Relaxed structures from a DFT study of Ru(dmpd)2 adsorbed on Ru(0001) precovered with 5.0 O per nm²

They can include metastable forms and reference structures, such as a clean host or a free molecule. Learned potentials proposed many of the starting structures, and made any amorphous part.

A slab (C14H22O8Ru101), relaxed in rev-vdW-DF2 with the first 50 atoms held:
145
Lattice="13.5531 0 0 -6.7765 11.7373 0 0 0 27.5" pbc="T T F"
Ru 0 1.565 6
Ru 2.711 1.565 6
Ru 5.421 1.565 6
Ru 8.132 1.565 6
Ru 10.842 1.565 6
Ru -1.355 3.912 6
Ru 1.355 3.912 6
Ru 4.066 3.912 6
Ru 6.777 3.912 6
Ru 9.487 3.912 6
Ru -2.711 6.26 6
Ru 0 6.26 6
Ru 2.711 6.26 6
Ru 5.421 6.26 6
Ru 8.132 6.26 6
Ru -4.066 8.607 6
Ru -1.355 8.607 6
Ru 1.355 8.607 6
Ru 4.066 8.607 6
Ru 6.776 8.607 6
Ru -5.421 10.955 6
Ru -2.711 10.955 6
Ru 0 10.955 6
Ru 2.711 10.955 6
Ru 5.421 10.955 6
Ru 1.355 0.782 8.138
Ru 4.066 0.782 8.138
Ru 6.777 0.782 8.138
Ru 9.487 0.782 8.138
Ru 12.198 0.782 8.138
Ru 0 3.13 8.138
Ru 2.711 3.13 8.138
Ru 5.421 3.13 8.138
Ru 8.132 3.13 8.138
Ru 10.843 3.13 8.138
Ru -1.355 5.477 8.138
Ru 1.355 5.477 8.138
Ru 4.066 5.477 8.138
Ru 6.777 5.477 8.138
Ru 9.487 5.477 8.138
Ru -2.711 7.825 8.138
Ru 0 7.825 8.138
Ru 2.711 7.825 8.138
Ru 5.421 7.825 8.138
Ru 8.132 7.825 8.138
Ru -4.066 10.172 8.138
Ru -1.355 10.172 8.138
Ru 1.355 10.172 8.138
Ru 4.066 10.172 8.138
Ru 6.777 10.172 8.138
Ru 6.776 3.924 10.249
Ru 2.705 6.248 10.237
Ru 2.712 10.957 10.243
Ru 2.712 1.549 10.282
Ru -0.002 1.556 10.251
Ru 5.404 1.567 10.278
Ru 8.159 1.558 10.295
Ru 10.835 1.552 10.26
Ru -1.359 3.92 10.303
Ru 1.367 3.927 10.303
Ru 4.08 3.907 10.271
Ru 9.497 3.908 10.298
Ru -2.696 6.249 10.302
Ru 0.012 6.247 10.251
Ru 5.441 6.249 10.296
Ru 8.12 6.267 10.264
Ru -4.071 8.611 10.268
Ru -1.34 8.607 10.298
Ru 1.358 8.61 10.301
Ru 4.068 8.619 10.277
Ru 6.8 8.607 10.286
Ru 0.011 10.931 10.28
Ru -5.402 10.963 10.296
Ru -2.717 10.961 10.251
Ru 5.411 10.965 10.294
Ru 6.799 0.774 12.305
Ru 0.049 3.122 12.332
Ru 4.083 5.491 12.345
Ru 5.449 7.87 12.327
Ru 6.731 10.17 12.331
Ru 4.09 0.839 12.373
Ru 9.438 0.799 12.432
Ru 12.253 0.767 12.397
Ru 2.772 3.11 12.376
Ru 5.396 3.089 12.36
Ru 8.149 3.074 12.374
Ru 10.836 3.229 12.401
Ru -1.426 5.438 12.404
Ru 9.567 5.429 12.41
Ru 1.366 5.46 12.424
Ru -2.688 7.815 12.377
Ru 2.75 7.83 12.371
Ru -0.029 7.899 12.401
Ru -1.237 10.145 12.398
Ru 1.305 10.113 12.403
Ru 4.13 10.084 12.402
Ru -4.07 10.168 12.422
Ru 1.34 0.763 12.466
Ru 6.734 5.481 12.451
Ru 8.108 7.841 12.456
O 10.842 1.649 13.582
O 6.751 3.802 13.62
O 8.189 6.203 13.621
O -0.089 6.293 13.604
O 2.778 6.291 13.645
O 2.727 10.844 13.587
O -2.597 11.011 13.579
O -4.018 8.59 13.656
C 0.229 1.488 14.19
H 0.28 2.579 14.431
H 2.028 3.59 14.359
H 12.776 1.115 14.478
C 1.272 0.624 14.737
C 3.045 3.369 14.75
H 6.653 10.663 14.72
H 3.741 4.205 14.834
H 5.532 1.793 15.027
C 3.419 2.091 15.3
H -5.245 10.257 15.271
C -6.02 11.036 15.283
H 0.246 4.481 15.363
C 2.485 1.034 15.457
C 4.815 1.937 15.856
H 2.915 0.19 16.006
H 1.701 6.317 16.027
C 0.337 3.975 16.333
H -6.355 11.174 16.33
H 5.142 2.844 16.391
H 4.889 1.066 16.52
H -0.523 3.346 16.571
Ru 2.155 2.923 16.756
C 1.512 6.135 17.095
C 1.058 4.723 17.332
H 0.722 6.837 17.411
H 2.423 6.37 17.664
H -0.49 1.155 18.123
H -1.069 2.82 18.428
H 2.051 0.621 18.547
C 1.486 3.969 18.464
C 2.202 1.703 18.571
C 1.083 2.564 18.596
C -0.328 2.066 18.719
H 3.169 2.037 18.971
H 2.265 4.383 19.115
H -0.527 1.811 19.774

A slab (C14H22O8Ru101), relaxed in rev-vdW-DF2 with the first 50 atoms held:
145
Lattice="13.5531 0 0 -6.7765 11.7373 0 0 0 27.5" pbc="T T F"
Ru 0 1.565 6
Ru 2.711 1.565 6
Ru 5.421 1.565 6
Ru 8.132 1.565 6
Ru 10.842 1.565 6
Ru -1.355 3.912 6
Ru 1.355 3.912 6
Ru 4.066 3.912 6
Ru 6.777 3.912 6
Ru 9.487 3.912 6
Ru -2.711 6.26 6
Ru 0 6.26 6
Ru 2.711 6.26 6
Ru 5.421 6.26 6
Ru 8.132 6.26 6
Ru -4.066 8.607 6
Ru -1.355 8.607 6
Ru 1.355 8.607 6
Ru 4.066 8.607 6
Ru 6.776 8.607 6
Ru -5.421 10.955 6
Ru -2.711 10.955 6
Ru 0 10.955 6
Ru 2.711 10.955 6
Ru 5.421 10.955 6
Ru 1.355 0.782 8.138
Ru 4.066 0.782 8.138
Ru 6.777 0.782 8.138
Ru 9.487 0.782 8.138
Ru 12.198 0.782 8.138
Ru 0 3.13 8.138
Ru 2.711 3.13 8.138
Ru 5.421 3.13 8.138
Ru 8.132 3.13 8.138
Ru 10.843 3.13 8.138
Ru -1.355 5.477 8.138
Ru 1.355 5.477 8.138
Ru 4.066 5.477 8.138
Ru 6.777 5.477 8.138
Ru 9.487 5.477 8.138
Ru -2.711 7.825 8.138
Ru 0 7.825 8.138
Ru 2.711 7.825 8.138
Ru 5.421 7.825 8.138
Ru 8.132 7.825 8.138
Ru -4.066 10.172 8.138
Ru -1.355 10.172 8.138
Ru 1.355 10.172 8.138
Ru 4.066 10.172 8.138
Ru 6.777 10.172 8.138
Ru 0.004 1.564 10.239
Ru 8.143 6.249 10.244
Ru -2.713 10.962 10.233
Ru 2.721 1.541 10.307
Ru 5.418 1.549 10.267
Ru 8.13 1.555 10.253
Ru 10.849 1.553 10.303
Ru -1.336 3.912 10.294
Ru 1.345 3.922 10.291
Ru 4.078 3.924 10.283
Ru 6.772 3.92 10.298
Ru 9.499 3.928 10.311
Ru -2.714 6.25 10.251
Ru 0.008 6.248 10.283
Ru 2.709 6.275 10.256
Ru 5.426 6.255 10.305
Ru -4.067 8.611 10.307
Ru -1.36 8.622 10.28
Ru 1.38 8.598 10.283
Ru 4.055 8.602 10.254
Ru 6.781 8.592 10.283
Ru -5.404 10.957 10.286
Ru -0.012 10.973 10.305
Ru 2.724 10.96 10.284
Ru 5.412 10.961 10.294
Ru 2.725 3.11 12.314
Ru 0.021 7.889 12.319
Ru 1.3 10.148 12.327
Ru 6.84 10.139 12.325
Ru 9.56 0.74 12.394
Ru 12.137 0.728 12.396
Ru 1.395 0.762 12.373
Ru 4.02 0.796 12.446
Ru 6.793 0.771 12.437
Ru 10.851 3.146 12.406
Ru 0.022 3.209 12.393
Ru 5.4 3.223 12.408
Ru 8.16 3.161 12.362
Ru 1.294 5.433 12.399
Ru 4.133 5.412 12.408
Ru 6.707 5.443 12.403
Ru 9.457 5.445 12.419
Ru -1.272 5.451 12.378
Ru -2.682 7.85 12.368
Ru 5.449 7.841 12.378
Ru 2.669 7.85 12.449
Ru 8.096 7.907 12.406
Ru -4.128 10.121 12.407
Ru -1.285 10.098 12.406
Ru 4.072 10.255 12.404
O -0.001 1.558 13.548
O 8.233 1.587 13.61
O 5.403 1.659 13.624
O 2.707 6.154 13.592
O -2.641 6.285 13.582
O 8.039 6.307 13.614
O 4.124 8.677 13.608
O -2.703 10.835 13.598
C 10.658 3.265 14.72
H 10.97 4.322 14.717
H 9.573 3.135 14.793
H -0.896 5.058 14.782
H 10.957 0.343 14.98
C 11.363 2.35 15.592
C 10.724 1.009 15.833
C -0.498 4.953 15.796
H 9.628 1.086 15.879
H 9.534 5.687 15.902
H 0.055 5.835 16.134
C -0.88 2.523 16.151
C -0.08 3.701 16.292
H 2.023 3.454 16.494
H -2.809 6.959 16.464
H 11.105 0.525 16.74
H -0.517 1.658 16.716
C -3.324 6.02 16.677
Ru -2.164 4.11 16.962
C 1.152 3.61 17.153
H 1.318 4.547 17.701
H 8.607 3.909 17.751
H 1.113 2.776 17.867
C 10.126 5.567 17.998
C 9.58 4.206 18.155
H 9.164 1.548 18.368
C 10.428 3.261 18.782
H 10.81 1.143 18.943
H -2.129 7.027 18.939
C 9.979 1.854 19.039
C -1.757 3.696 19.013
H -1.045 2.884 19.2
C -3.036 6.444 19.158
H -3.855 7.16 19.335
H -1.521 4.594 19.585
H 9.608 1.779 20.075
H -2.895 5.888 20.092

A slab (C14H22O8Ru101), relaxed in rev-vdW-DF2 with the first 50 atoms held:
145
Lattice="13.5531 0 0 -6.7765 11.7373 0 0 0 27.5" pbc="T T F"
Ru 0 1.565 6
Ru 2.711 1.565 6
Ru 5.421 1.565 6
Ru 8.132 1.565 6
Ru 10.842 1.565 6
Ru -1.355 3.912 6
Ru 1.355 3.912 6
Ru 4.066 3.912 6
Ru 6.777 3.912 6
Ru 9.487 3.912 6
Ru -2.711 6.26 6
Ru 0 6.26 6
Ru 2.711 6.26 6
Ru 5.421 6.26 6
Ru 8.132 6.26 6
Ru -4.066 8.607 6
Ru -1.355 8.607 6
Ru 1.355 8.607 6
Ru 4.066 8.607 6
Ru 6.776 8.607 6
Ru -5.421 10.955 6
Ru -2.711 10.955 6
Ru 0 10.955 6
Ru 2.711 10.955 6
Ru 5.421 10.955 6
Ru 1.355 0.782 8.138
Ru 4.066 0.782 8.138
Ru 6.777 0.782 8.138
Ru 9.487 0.782 8.138
Ru 12.198 0.782 8.138
Ru 0 3.13 8.138
Ru 2.711 3.13 8.138
Ru 5.421 3.13 8.138
Ru 8.132 3.13 8.138
Ru 10.843 3.13 8.138
Ru -1.355 5.477 8.138
Ru 1.355 5.477 8.138
Ru 4.066 5.477 8.138
Ru 6.777 5.477 8.138
Ru 9.487 5.477 8.138
Ru -2.711 7.825 8.138
Ru 0 7.825 8.138
Ru 2.711 7.825 8.138
Ru 5.421 7.825 8.138
Ru 8.132 7.825 8.138
Ru -4.066 10.172 8.138
Ru -1.355 10.172 8.138
Ru 1.355 10.172 8.138
Ru 4.066 10.172 8.138
Ru 6.777 10.172 8.138
Ru 1.361 3.901 10.243
Ru 9.486 3.925 10.242
Ru -1.362 8.616 10.244
Ru -5.418 10.947 10.236
Ru 0.001 1.577 10.271
Ru 2.713 1.576 10.297
Ru 5.428 1.564 10.263
Ru 8.14 1.571 10.289
Ru 10.841 1.565 10.282
Ru -1.35 3.897 10.307
Ru 4.057 3.899 10.256
Ru 6.785 3.904 10.3
Ru 2.725 6.244 10.327
Ru -2.715 6.263 10.268
Ru 0.014 6.262 10.299
Ru 5.424 6.27 10.262
Ru 8.155 6.252 10.297
Ru -4.04 8.607 10.292
Ru 1.36 8.606 10.3
Ru 4.083 8.616 10.258
Ru 6.763 8.605 10.289
Ru -2.709 10.939 10.284
Ru -0.008 10.947 10.284
Ru 2.726 10.949 10.251
Ru 5.409 10.944 10.288
Ru 1.344 0.749 12.318
Ru 6.75 0.813 12.323
Ru 12.225 0.83 12.326
Ru 8.14 7.831 12.324
Ru 6.783 10.185 12.339
Ru 4.098 0.749 12.354
Ru 9.486 0.793 12.379
Ru 10.896 3.043 12.4
Ru -0.07 3.099 12.4
Ru 2.703 3.103 12.413
Ru 5.481 3.066 12.394
Ru 8.068 3.076 12.395
Ru -1.34 5.46 12.381
Ru 4.095 5.454 12.436
Ru 6.827 5.484 12.37
Ru 1.326 5.558 12.407
Ru -2.724 7.816 12.432
Ru 0.115 7.804 12.398
Ru 2.646 7.76 12.419
Ru 5.454 7.84 12.436
Ru -4.105 10.164 12.415
Ru -1.33 10.214 12.374
Ru 1.316 10.186 12.376
Ru 9.448 5.489 12.452
Ru 4.106 10.174 12.451
O 4.127 3.816 13.64
O 9.471 3.791 13.594
O 1.255 3.956 13.606
O -1.253 8.648 13.589
O 4.005 8.553 13.639
O 2.656 10.995 13.615
O -2.666 6.219 13.66
O 5.537 6.247 13.655
H 3.185 1.03 14.186
C -5.3 10.868 14.158
H 1.521 0.233 14.4
H 7.2 10.519 14.375
H 7.834 8.258 14.495
C -4.331 9.941 14.777
C 3.986 0.917 14.958
H 4.528 1.839 15.171
H -4.129 7.814 15.217
C -4.903 8.591 15.181
H -0.139 11.313 15.195
C -3.049 10.23 15.385
C -2.259 11.419 15.407
H -2.575 9.351 15.834
H 0.429 1.427 15.926
C -0.883 11.379 16.011
H 1.681 2.778 16.063
H 8.166 8.657 16.17
C 1.312 1.822 16.445
Ru 2.639 0.044 16.484
H 6.104 0.558 16.58
H -0.738 10.505 16.66
C 1.591 1.431 17.77
H 6.927 11.44 17.882
C 1.173 0.051 18.069
H 2.971 3.01 18.301
H -4.128 8.761 18.379
H 7.672 9.128 18.355
H -2.46 10.593 18.361
C -4.594 10.87 18.45
C -3.235 11.367 18.366
C 2.204 2.374 18.768
C -4.907 9.436 18.762
H 3.86 0.542 18.87
H 1.411 3.037 19.151
H 2.635 1.861 19.637
H -4.947 9.298 19.855

A slab (C14H22O8Ru101), relaxed in rev-vdW-DF2 with the first 50 atoms held:
145
Lattice="13.5531 0 0 -6.7765 11.7373 0 0 0 27.5" pbc="T T F"
Ru 0 1.565 6
Ru 2.711 1.565 6
Ru 5.421 1.565 6
Ru 8.132 1.565 6
Ru 10.842 1.565 6
Ru -1.355 3.912 6
Ru 1.355 3.912 6
Ru 4.066 3.912 6
Ru 6.777 3.912 6
Ru 9.487 3.912 6
Ru -2.711 6.26 6
Ru 0 6.26 6
Ru 2.711 6.26 6
Ru 5.421 6.26 6
Ru 8.132 6.26 6
Ru -4.066 8.607 6
Ru -1.355 8.607 6
Ru 1.355 8.607 6
Ru 4.066 8.607 6
Ru 6.776 8.607 6
Ru -5.421 10.955 6
Ru -2.711 10.955 6
Ru 0 10.955 6
Ru 2.711 10.955 6
Ru 5.421 10.955 6
Ru 1.355 0.782 8.138
Ru 4.066 0.782 8.138
Ru 6.777 0.782 8.138
Ru 9.487 0.782 8.138
Ru 12.198 0.782 8.138
Ru 0 3.13 8.138
Ru 2.711 3.13 8.138
Ru 5.421 3.13 8.138
Ru 8.132 3.13 8.138
Ru 10.843 3.13 8.138
Ru -1.355 5.477 8.138
Ru 1.355 5.477 8.138
Ru 4.066 5.477 8.138
Ru 6.777 5.477 8.138
Ru 9.487 5.477 8.138
Ru -2.711 7.825 8.138
Ru 0 7.825 8.138
Ru 2.711 7.825 8.138
Ru 5.421 7.825 8.138
Ru 8.132 7.825 8.138
Ru -4.066 10.172 8.138
Ru -1.355 10.172 8.138
Ru 1.355 10.172 8.138
Ru 4.066 10.172 8.138
Ru 6.777 10.172 8.138
Ru 0.004 1.564 10.239
Ru 8.143 6.248 10.245
Ru -2.713 10.961 10.233
Ru 2.722 1.541 10.307
Ru 5.418 1.549 10.267
Ru 8.13 1.555 10.253
Ru 10.849 1.553 10.303
Ru -1.337 3.912 10.295
Ru 1.346 3.922 10.291
Ru 4.078 3.923 10.283
Ru 6.772 3.92 10.298
Ru 9.499 3.928 10.311
Ru -2.714 6.249 10.251
Ru 0.007 6.248 10.283
Ru 2.709 6.275 10.256
Ru 5.426 6.255 10.306
Ru -4.066 8.611 10.308
Ru -1.36 8.622 10.281
Ru 1.38 8.598 10.283
Ru 4.055 8.602 10.254
Ru 6.781 8.591 10.283
Ru -5.403 10.957 10.286
Ru -0.012 10.972 10.305
Ru 2.724 10.96 10.284
Ru 5.412 10.96 10.294
Ru 2.725 3.109 12.314
Ru 0.021 7.889 12.32
Ru 1.301 10.147 12.327
Ru 6.841 10.138 12.325
Ru 9.56 0.74 12.394
Ru 12.137 0.727 12.396
Ru 1.395 0.761 12.373
Ru 4.02 0.796 12.446
Ru 6.793 0.771 12.437
Ru 10.851 3.145 12.407
Ru 0.022 3.208 12.392
Ru 5.401 3.223 12.408
Ru 8.16 3.161 12.363
Ru 1.294 5.432 12.399
Ru 4.133 5.412 12.408
Ru 6.708 5.443 12.403
Ru 9.458 5.445 12.421
Ru -1.272 5.451 12.378
Ru -2.681 7.849 12.369
Ru 2.669 7.85 12.448
Ru 5.449 7.841 12.378
Ru 8.096 7.907 12.407
Ru -4.128 10.12 12.407
Ru -1.284 10.098 12.406
Ru 4.073 10.255 12.403
O -0.001 1.557 13.548
O 8.233 1.588 13.61
O 5.404 1.658 13.624
O 2.707 6.153 13.592
O -2.64 6.284 13.584
O 8.039 6.307 13.614
O 4.124 8.676 13.608
O -2.703 10.834 13.598
C 10.657 3.261 14.722
H 10.988 4.311 14.722
H 9.569 3.149 14.796
H -0.872 5.025 14.784
H 10.9 0.332 14.973
C 11.349 2.33 15.589
C 10.686 1.001 15.83
C -0.47 4.906 15.794
H 9.593 1.097 15.884
H 9.565 5.678 15.93
C -0.888 2.478 16.139
H 0.1 5.775 16.135
C -0.069 3.643 16.279
H 2.036 3.389 16.463
H -2.761 6.938 16.487
H 11.065 0.506 16.733
H -0.534 1.604 16.697
C -3.283 6.002 16.701
Ru -2.139 4.08 16.967
C 1.168 3.53 17.131
H 1.34 4.455 17.699
H 1.132 2.681 17.826
H 8.637 3.903 17.785
C 10.176 5.545 18.021
C 9.618 4.189 18.18
H 9.181 1.532 18.392
C 10.463 3.235 18.795
H 10.829 1.113 18.949
H -2.069 7.004 18.95
C -1.715 3.656 19.012
C 10.005 1.831 19.054
H -1.01 2.836 19.189
C -2.969 6.415 19.18
H -3.789 7.125 19.377
H -1.465 4.55 19.585
H 9.645 1.757 20.094
H -2.81 5.854 20.108

A slab (C14H22O8Ru101), relaxed in rev-vdW-DF2 with the first 50 atoms held:
145
Lattice="13.5531 0 0 -6.7765 11.7373 0 0 0 27.5" pbc="T T F"
Ru 0 1.565 6
Ru 2.711 1.565 6
Ru 5.421 1.565 6
Ru 8.132 1.565 6
Ru 10.842 1.565 6
Ru -1.355 3.912 6
Ru 1.355 3.912 6
Ru 4.066 3.912 6
Ru 6.777 3.912 6
Ru 9.487 3.912 6
Ru -2.711 6.26 6
Ru 0 6.26 6
Ru 2.711 6.26 6
Ru 5.421 6.26 6
Ru 8.132 6.26 6
Ru -4.066 8.607 6
Ru -1.355 8.607 6
Ru 1.355 8.607 6
Ru 4.066 8.607 6
Ru 6.776 8.607 6
Ru -5.421 10.955 6
Ru -2.711 10.955 6
Ru 0 10.955 6
Ru 2.711 10.955 6
Ru 5.421 10.955 6
Ru 1.355 0.782 8.138
Ru 4.066 0.782 8.138
Ru 6.777 0.782 8.138
Ru 9.487 0.782 8.138
Ru 12.198 0.782 8.138
Ru 0 3.13 8.138
Ru 2.711 3.13 8.138
Ru 5.421 3.13 8.138
Ru 8.132 3.13 8.138
Ru 10.843 3.13 8.138
Ru -1.355 5.477 8.138
Ru 1.355 5.477 8.138
Ru 4.066 5.477 8.138
Ru 6.777 5.477 8.138
Ru 9.487 5.477 8.138
Ru -2.711 7.825 8.138
Ru 0 7.825 8.138
Ru 2.711 7.825 8.138
Ru 5.421 7.825 8.138
Ru 8.132 7.825 8.138
Ru -4.066 10.172 8.138
Ru -1.355 10.172 8.138
Ru 1.355 10.172 8.138
Ru 4.066 10.172 8.138
Ru 6.777 10.172 8.138
Ru 0.006 1.561 10.242
Ru 8.145 6.248 10.245
Ru -2.713 10.96 10.232
Ru 2.719 1.541 10.307
Ru 5.42 1.549 10.267
Ru 10.848 1.542 10.295
Ru 8.129 1.557 10.255
Ru -1.333 3.92 10.291
Ru 1.342 3.922 10.294
Ru 4.078 3.923 10.282
Ru 6.774 3.919 10.301
Ru 9.484 3.936 10.301
Ru -2.716 6.249 10.258
Ru 0.003 6.243 10.29
Ru 2.709 6.276 10.256
Ru 5.427 6.255 10.307
Ru -4.065 8.608 10.307
Ru -1.361 8.617 10.282
Ru 1.38 8.598 10.282
Ru 4.055 8.602 10.257
Ru 6.782 8.593 10.284
Ru -5.405 10.96 10.287
Ru -0.009 10.975 10.306
Ru 2.726 10.961 10.287
Ru 5.411 10.963 10.297
Ru 2.725 3.11 12.314
Ru 10.841 3.147 12.317
Ru 0.023 7.887 12.32
Ru 1.302 10.146 12.327
Ru 6.842 10.139 12.331
Ru 9.575 0.744 12.406
Ru 12.125 0.738 12.403
Ru 1.388 0.768 12.381
Ru 4.028 0.795 12.435
Ru 6.797 0.774 12.442
Ru 0.007 3.216 12.398
Ru 5.4 3.218 12.409
Ru 8.172 3.164 12.375
Ru -1.268 5.43 12.409
Ru 1.294 5.433 12.405
Ru 4.137 5.411 12.406
Ru 6.708 5.443 12.404
Ru 9.476 5.425 12.447
Ru -2.679 7.843 12.377
Ru 2.67 7.85 12.448
Ru 5.451 7.839 12.377
Ru 8.099 7.907 12.403
Ru -4.123 10.118 12.4
Ru -1.277 10.094 12.4
Ru 4.073 10.256 12.411
O -0.034 1.581 13.556
O 8.252 1.597 13.608
O 5.402 1.658 13.632
O 2.712 6.155 13.588
O -2.624 6.276 13.591
O 8.041 6.311 13.599
O 4.127 8.673 13.605
O -2.694 10.825 13.585
H 1.728 1.438 15.139
H 7.333 10.203 15.091
H 3.471 0.905 15.372
H 2.719 3.736 15.419
C 2.435 0.821 15.7
H -1.877 11.343 15.707
H 6.625 11.703 15.717
H 0.959 3.71 15.759
C -6.256 10.873 15.978
C 1.945 3.987 16.162
H 1.968 5.083 16.279
C -4.874 11.365 16.285
H 6.865 10.295 16.808
C -1.611 11.45 16.765
H 5.739 0.642 16.902
H -0.94 10.608 17.008
H 4.34 3.167 17.109
C -4.107 10.801 17.347
C 2.23 3.337 17.486
C -2.8 11.392 17.681
Ru 2.434 1.134 17.88
H 0.134 2.899 17.909
C 3.573 3.026 17.877
H -4.55 10.022 17.978
C 1.161 2.848 18.29
H 3.926 3.166 18.897
C 4.004 0.118 19.027
H 0.044 0.558 18.987
H 4.875 0.69 19.361
C 0.98 0.788 19.506
C 1.491 2.114 19.525
H -3.289 11.299 19.814
H 1.233 0.112 20.329
H 2.807 3.569 20.473
C 2.157 2.723 20.728
H 2.743 1.973 21.28
H 1.384 3.112 21.412

A slab (C14H22O8Ru101), relaxed in rev-vdW-DF2 with the first 50 atoms held:
145
Lattice="13.5531 0 0 -6.7765 11.7373 0 0 0 27.5" pbc="T T F"
Ru 0 1.565 6
Ru 2.711 1.565 6
Ru 5.421 1.565 6
Ru 8.132 1.565 6
Ru 10.842 1.565 6
Ru -1.355 3.912 6
Ru 1.355 3.912 6
Ru 4.066 3.912 6
Ru 6.777 3.912 6
Ru 9.487 3.912 6
Ru -2.711 6.26 6
Ru 0 6.26 6
Ru 2.711 6.26 6
Ru 5.421 6.26 6
Ru 8.132 6.26 6
Ru -4.066 8.607 6
Ru -1.355 8.607 6
Ru 1.355 8.607 6
Ru 4.066 8.607 6
Ru 6.776 8.607 6
Ru -5.421 10.955 6
Ru -2.711 10.955 6
Ru 0 10.955 6
Ru 2.711 10.955 6
Ru 5.421 10.955 6
Ru 1.355 0.782 8.138
Ru 4.066 0.782 8.138
Ru 6.777 0.782 8.138
Ru 9.487 0.782 8.138
Ru 12.198 0.782 8.138
Ru 0 3.13 8.138
Ru 2.711 3.13 8.138
Ru 5.421 3.13 8.138
Ru 8.132 3.13 8.138
Ru 10.843 3.13 8.138
Ru -1.355 5.477 8.138
Ru 1.355 5.477 8.138
Ru 4.066 5.477 8.138
Ru 6.777 5.477 8.138
Ru 9.487 5.477 8.138
Ru -2.711 7.825 8.138
Ru 0 7.825 8.138
Ru 2.711 7.825 8.138
Ru 5.421 7.825 8.138
Ru 8.132 7.825 8.138
Ru -4.066 10.172 8.138
Ru -1.355 10.172 8.138
Ru 1.355 10.172 8.138
Ru 4.066 10.172 8.138
Ru 6.777 10.172 8.138
Ru 8.134 1.565 10.237
Ru 8.123 6.259 10.237
Ru -0.008 1.579 10.26
Ru 2.716 1.58 10.275
Ru 5.433 1.564 10.272
Ru 10.852 1.559 10.293
Ru -1.343 3.906 10.287
Ru 1.348 3.908 10.262
Ru 4.069 3.907 10.264
Ru 6.791 3.911 10.295
Ru 9.482 3.922 10.284
Ru -2.722 6.275 10.301
Ru 0.008 6.273 10.294
Ru 2.705 6.27 10.299
Ru 5.44 6.25 10.266
Ru -4.07 8.597 10.261
Ru -1.352 8.603 10.264
Ru 1.357 8.597 10.258
Ru 4.055 8.608 10.26
Ru 6.789 8.595 10.309
Ru 0 10.945 10.282
Ru 2.73 10.944 10.292
Ru -5.42 10.96 10.293
Ru -2.715 10.954 10.283
Ru 5.418 10.968 10.26
Ru 6.794 0.743 12.332
Ru 4.042 0.753 12.321
Ru 9.473 0.762 12.342
Ru 10.856 3.18 12.332
Ru -1.404 5.467 12.33
Ru 4.122 5.479 12.31
Ru 1.448 0.753 12.403
Ru 2.773 3.14 12.371
Ru 5.384 3.143 12.375
Ru 8.156 3.106 12.43
Ru 9.559 5.432 12.398
Ru 1.363 5.531 12.388
Ru 6.74 5.466 12.382
Ru -2.681 7.828 12.441
Ru 5.441 7.787 12.361
Ru 8.08 7.848 12.441
Ru 6.811 10.146 12.381
Ru 1.379 10.211 12.379
Ru 4.082 10.209 12.438
Ru -4.098 10.266 12.395
Ru -1.354 10.271 12.395
Ru 12.188 0.801 12.453
Ru -0.035 3.163 12.453
Ru 0.019 7.792 12.469
Ru 2.697 7.769 12.453
O 0.083 1.549 13.625
O 1.437 3.981 13.609
O 8.158 6.161 13.608
O 4.129 8.545 13.624
O -4.093 8.701 13.617
O -1.338 8.713 13.633
O 1.372 8.683 13.666
O 5.49 10.934 13.66
C 8.08 1.669 14.07
H 8.948 0.971 14.309
H 7.129 1.052 14.33
H 5.493 1.9 14.477
C 5.149 2.966 14.62
H 10.481 2.608 14.672
C 8.322 2.969 14.761
H 4.092 2.983 14.912
H 10.013 4.236 15.249
H 5.018 5.832 15.231
C 9.74 3.172 15.273
C 7.365 3.842 15.427
C 5.959 3.918 15.352
H -2.637 11.115 15.52
H 1.771 10.748 15.868
H 3.213 0.834 15.984
H 7.842 4.625 16.023
C 5.257 5.076 16.003
Ru 6.553 1.929 16.205
H 9.841 2.817 16.313
C 3.868 0.034 16.36
H -0.502 10.701 16.364
H 4.308 4.768 16.465
H 9.642 0.255 16.553
H 5.89 5.561 16.759
C 2.013 11.332 16.77
C -0.474 11.613 16.971
C 5.072 0.596 17.067
H -3.505 11.177 17.073
C 7.609 0.371 17.299
H 4.134 2.484 17.465
H 2.352 10.62 17.541
C 5.038 1.901 17.678
C 7.796 1.635 17.944
H 8.822 2.013 17.941
H 5.42 2.067 18.687
H 7.245 1.914 18.841
